Calculated properties

According to rev-vdW-DF2, SiH₃Cl* scission to SiH₂Cl* + H* on Si-terminated IrSi (011) (axis convention b < a < c) precovered by 19.1 Ir nm⁻² (slab cell with a surface area of 1.57 nm²) (remark: the saddle is mainly another motion than the bond's breaking) has a dTS(Si-H), breaking bond of 1.52 angstrom, a ν‡ (magnitude of the imaginary frequency, fixed slab) of 53 cm⁻¹, a Bader charge on the adsorbate in the transition state (net) of 0.11 e and an E_ZPE(TS) − E_ZPE(IS) of -0.03 eV.
At the rev-vdW-DF2 level, the reaction SiH2I2* → SiHI2* + H* on Ni/Si-terminated NiSi(111) precovered with 2.6 PF3 per nm² (1.16 nm² cell) (remark: the barrier may be too high, as the path starts above the reactants' lowest state; the layer rearranges into a higher form than its reference, and a lower one may exist) shows a dTS(Si-H), breaking bond of 1.61 angstrom, a ν‡ (magnitude of the imaginary frequency, fixed slab) of 79 cm⁻¹, a Bader charge on the adsorbate in the transition state (net) of -0.01 e and an E_ZPE(TS) − E_ZPE(IS) of -0.04 eV.
At the rev-vdW-DF2 level, H loss from SiHN(CH₂CH(CH₃)(O))(CH₃)₂* to give SiN(CH₂CH(CH₃)(O))(CH₃)₂* + H* on the Ni(111) facet shows a dTS(Si-H), breaking bond of 2.15 angstrom, a ν‡ (magnitude of the imaginary frequency, fixed slab) of 505 cm⁻¹, a Bader charge on the adsorbate in the transition state (net) of 0.33 e and an E_ZPE(TS) − E_ZPE(IS) of -0.07 eV.
According to rev-vdW-DF2, the reaction SiH2Cl2* → SiHCl2* + H* on Si-terminated CoSi2(111) precovered with 2.7 Me-amd per nm² (1.49 nm² cell, Me-amd: N,N'-dimethylacetamidinate) (remark: the layer has a lower arrangement that the search missed) has a dTS(Si-H), breaking bond of 1.57 angstrom, a ν‡ (magnitude of the imaginary frequency, fixed slab) of 83 cm⁻¹, a Bader charge on the adsorbate in the transition state (net) of -0.57 e and an E_ZPE(TS) − E_ZPE(IS) of -0.07 eV.
According to rev-vdW-DF2, the step SiH₂I₂* → SiHI₂* + H* on O-precovered CsCl-type RuSi(110) (Ru/Si termination, 12.3 O nm⁻²) (slab cell with a surface area of 0.97 nm²) (remark: the layer has a lower arrangement that the search missed; the surface itself rearranges; counts from the reactant's rearranged layer; the search may have missed a lower arrangement of the layer; may include a further rebuilding of the surface) has a dTS(Si-H), breaking bond of 1.84 angstrom, a ν‡ (magnitude of the imaginary frequency, fixed slab) of 117 cm⁻¹, a Bader charge on the adsorbate in the transition state (net) of -0.14 e and an E_ZPE(TS) − E_ZPE(IS) of -0.06 eV.
According to rev-vdW-DF2, Si₂H₆* → SiH₃SiH₂* + H* on CoSi(100) (Co/Si-terminated) with 1.3 nm⁻² of preadsorbed N,N'-diisopropylacetamidinate (1.56 nm² cell, iPr-amd: N,N'-diisopropylacetamidinate) has a dTS(Si-H), breaking bond of 3.14 angstrom, a ν‡ (magnitude of the imaginary frequency, fixed slab) of 159 cm⁻¹, a Bader charge on the adsorbate in the transition state (net) of -0.46 e and an E_ZPE(TS) − E_ZPE(IS) of -0.06 eV.
According to rev-vdW-DF2, the surface reaction Si₃H₈(ad) → SiH₃SiH₂SiH₂(ad) + H(ad) on the Si termination of C54-TiSi₂(111) in the presence of 5.9 preadsorbed I atoms per nm² (slab cell with a surface area of 1.36 nm²) (remark: the layer has a lower arrangement that the search missed; the layer rearranges into a higher form than its reference, and a lower one may exist) has a dTS(Si-H), breaking bond of 2.01 angstrom, a ν‡ (magnitude of the imaginary frequency, fixed slab) of 6 cm⁻¹, a Bader charge on the adsorbate in the transition state (net) of -0.43 e and an E_ZPE(TS) − E_ZPE(IS) of -0.05 eV.
At the rev-vdW-DF2 level, the reaction SiH4* → SiH3* + H* on Si-terminated PtSi(011) (axes b < a < c) precovered with 3.8 CH2CHCH2 per nm² (1.58 nm² cell) (remark: the barrier may be too low, as DFT didn't follow the whole path) shows a dTS(Si-H), breaking bond of 1.67 angstrom, a ν‡ (magnitude of the imaginary frequency, fixed slab) of 65 cm⁻¹, a Bader charge on the adsorbate in the transition state (net) of 0.09 e and an E_ZPE(TS) − E_ZPE(IS) of 0.01 eV.